HSE06 predicts that a tetragonal Mg₃Au₂In(101) slab (#123) (9.5 Å film) (remark: doubtful) has a near-Fermi-level density of states (DOS, window half-width ≈ 0.2 eV) of 0.290 states/eV per atom.
BEEF-vdW predicts that the (11-20) surface of La6RhCo (R-3) (10.1 Å film) has a near-Fermi-level density of states (DOS, window half-width ≈ 0.2 eV) of 1.368 states/eV per atom.
r²SCAN gives the (100) surface of AgSn5 (Cmmm) (7.5 Å film) (remark: doubtful) a near-Fermi-level density of states (DOS, window half-width ≈ 0.2 eV) of 0.426 states/eV per atom.
r²SCAN predicts that a (100) surface slab of YCu₂Si₂ (about 8 Å thick, with Ni for the outermost Cu) has a near-Fermi-level density of states (DOS, window half-width ≈ 0.2 eV) of 0.641 states/eV per atom.
HSE06 gives a hexagonal Nb₂CoNi₃(10-10) slab (#194) (8.2 Å film) a near-Fermi-level density of states (DOS, window half-width ≈ 0.2 eV) of 0.405 states/eV per atom, a spin polarization near the Fermi level of -6.44 % and a largest on-site spin moment of 2.030 Bohr magnetons.
HSE06 gives a (11-20) surface slab of Pt₂NiAg (about 8 Å thick, with Zn for the outermost Ag) a near-Fermi-level density of states (DOS, window half-width ≈ 0.2 eV) of 0.288 states/eV per atom, a spin polarization near the Fermi level of -23.52 % and a largest on-site spin moment of 1.398 Bohr magnetons.
r²SCAN gives a tetragonal Ti₅Ni₃(110) slab (#123) (6.3 Å film) a near-Fermi-level density of states (DOS, window half-width ≈ 0.2 eV) of 1.355 states/eV per atom.
HISS gives a tetragonal Pt₂Ni₃Al₅(110) slab (#123) (6.3 Å film) a near-Fermi-level density of states (DOS, window half-width ≈ 0.2 eV) of 0.294 states/eV per atom.
LDA gives a tetragonal AgZn₄(110) slab (#87) (8.7 Å film) (remark: doubtful) a near-Fermi-level density of states (DOS, window half-width ≈ 0.2 eV) of 0.280 states/eV per atom.
HSE06 predicts that a tetragonal V₂Pt(110) slab (#139) (9.3 Å film) has a near-Fermi-level density of states (DOS, window half-width ≈ 0.2 eV) of 0.795 states/eV per atom.
mBEEF predicts that a (10-10) surface slab of TiTaAl (about 8 Å thick) has a near-Fermi-level density of states (DOS, window half-width ≈ 0.2 eV) of 0.849 states/eV per atom.
r²SCAN predicts that monoclinic Ba₂Sr₆Ca (#12) has a near-Fermi-level density of states (DOS, window half-width ≈ 0.2 eV) of 1.290 states/eV per atom.
PBEsol gives a tetragonal Nb₂Mo(001) slab (#139) (14.6 Å film) a near-Fermi-level density of states (DOS, window half-width ≈ 0.2 eV) of 1.021 states/eV per atom.
r²SCAN predicts that a tetragonal MnCo₂Ga₃(110) slab (#123) (5.9 Å film) (remark: doubtful) has a near-Fermi-level density of states (DOS, window half-width ≈ 0.2 eV) of 0.489 states/eV per atom, a spin polarization near the Fermi level of -19.20 % and a largest on-site spin moment of 4.107 Bohr magnetons.
TM predicts that a tetragonal Ti₃Fe₂Pd(110) slab (#123) (10.1 Å film) has a near-Fermi-level density of states (DOS, window half-width ≈ 0.2 eV) of 0.762 states/eV per atom.
WC gives a (001) surface slab of Ta₃GeSi₅ (about 13 Å thick ({0001} on the underlying hexagonal axes), with Pt for the outermost Si) a near-Fermi-level density of states (DOS, window half-width ≈ 0.2 eV) of 0.538 states/eV per atom.